First-principles data

1. unsupported 6-cation-layer slab model of the (0001) surface of α-Ga2O3 (corundum, R-3c), indexed on a 5.0 × 5.0 × 13.4 Å cell, bare: r2SCAN+rVV10 (remark: not checked against measurements) mean bond length in cation layer 1 (counted from the surface, mean of both faces) 1.891 Å, mean bond length in cation layer 2 (counted from the surface, mean of both faces) 1.988 Å, mean bond length in cation layer 3 (counted from the surface, mean of both faces) 1.987 Å
2. scission of surface-bound RhCl(CO) into surface-bound RhCl and CO on Rh(111) predosed with Cl to 3.0 atoms/nm², 1.01 nm² cell: harmonic transition-state theory on r2SCAN+rVV10//rev-vdW-DF2 (remark: the same calculation in rev-vdW-DF2 missed its lab check on clean surfaces' barriers; the saddle has no imaginary mode on a rigid slab; the slab's lower magnetic state isn't used) log10 of the forward rate constant in s⁻¹ (200 °C) 4.6, log10 of the forward rate constant in s⁻¹ (300 °C) 5.9, log10 of the forward rate constant in s⁻¹ (400 °C) 6.9, log10 of the backward rate constant in s⁻¹ (300 °C, per site at unit coverages) 10.6
3. the gas-phase ion-pair formation e⁻ + Y(SiH3)3 → Y(SiH3)2⁺ + SiH3⁻ + e⁻: PBE0-D3(BJ)//ωB97X-D3(BJ) (remark: not checked against measurements; a ground state's spin is unsure) thermochemical threshold energy at 0 K 7.26 eV
4. amorphous oxide with a metal composition of In:Ga:Zn = 3:1:1, O atom (bonded to 2 In and 1 Ga at 1.86 to 2.20 Å), defect-free, quenched sample 2: HSE06 on r2SCAN geometries (remark: such values missed their lab check; a learned potential made the glass) quadrupole coupling C_Q of ¹⁷O 5.29 MHz
5. Ta(110) with 3.3 Cl per nm² on its terrace, etch step *TaCl3 + *Cl → TaCl4(g) (the Ta is an adatom, and takes Cl from the terrace), 1.23 nm² cell: rev-vdW-DF2//r2SCAN+rVV10 (remark: not checked against measurements; its electronic state is in doubt; the open-shell product is less sure) desorption energy of the gaseous product 4.04 eV
6. an extra Ru atom in hydrogenated amorphous silicon nitride (SiN:H) with 20% H, Fermi level at mid-gap: r2SCAN (remark: not checked against measurements; the glass is a bond-switching model) most stable charge state 0.00 e
7. a free-standing (110) film of 8 cation layers cut from polar orthorhombic (Pca21) Hf0.5Zr0.5O2, polar axis c, Hf and Zr in alternate planes, with 1 HCl taken up on each face per 37 Å² cell: r2SCAN+rVV10 (remark: not checked against measurements) polar displacement in the film's middle as a share of the bulk's (along the bulk's direction) 92 %, polar displacement of the cations relative to the anions in the film's middle (in-plane magnitude) 0.265 Å, polar displacement of the cations relative to the anions in the film's middle (out-of-plane magnitude) 0.000 Å
8. the aqueous cleavage of the Si-C bond of Si(OH)3-CH2SiH3 (a cluster model of SiC or SiCO) by F⁻, 4 further explicit waters, etchant at 1 mol/L, associative path: ωB97M-V/C-PCM//B3LYP-D4 (remark: this method missed its lab check) Gibbs energy of the reactant complex relative to the separated reactants (25 °C) 6.5 kJ/mol, Gibbs energy of the first transition state relative to the separated reactants (Si-F forms, 25 °C) 47.3 kJ/mol, Gibbs energy of the intermediate relative to the separated reactants (adduct, 25 °C) 33.0 kJ/mol, Gibbs energy of the second transition state relative to the separated reactants (Si-C breaks and H transfer, 25 °C) 128.3 kJ/mol, Gibbs energy of the product complex relative to the separated reactants (25 °C) -65.2 kJ/mol